Simulation summary

| crystal | space group | system | method | remark | result |
|---|---|---|---|---|---|
| TaPd | P4/nmm | +1.5% biaxial strain in the (001) plane | DFT-HSE06 | - | electronic density of states near the Fermi level (within about 0.2 eV) 0.337 states/eV per atom; Fermi-surface average of vF 7.023 10⁵ m/s |
| orthorhombic Ni4Ru | Immm, no. 71 | - | vdW-DF-C09 | doubtful: the average over energy may be far from the value at the Fermi level itself, and can even change the other way | electronic density of states near the Fermi level (within about 0.2 eV) 1.613 states/eV per atom |